Calculated properties

* amorphous SiO2 with a surface OH density of 4.1 nm⁻², reaction O-H* + SiH2Me2 → O-SiHMe2* + H2 (first ligand exchange), lateral cell size 1.45 nm²: transition-state theory on HSE06-D3(BJ)//r2SCAN+rVV10 with a ωB97M-V cluster correction (remark: r2SCAN+rVV10 missed its lab check on barriers; one patch of a glass that a learned potential made) log10 of the rate of crossing the barrier in s⁻¹ (from the gas at 1 Torr, per free site, 100 °C) -12.9, log10 of the rate of crossing the barrier in s⁻¹ (from the gas at 1 Torr, per free site, 200 °C) -9.9, log10 of the rate of crossing the barrier in s⁻¹ (from the gas at 1 Torr, per free site, 300 °C) -7.9, log10 of the rate of crossing the barrier in s⁻¹ (from the gas at 1 Torr, per free site, 400 °C) -6.5, log10 of the rate constant of crossing the barrier in s⁻¹ (from the adsorbed state, 100 °C) -10.6, log10 of the rate constant of crossing the barrier in s⁻¹ (from the adsorbed state, 200 °C) -5.8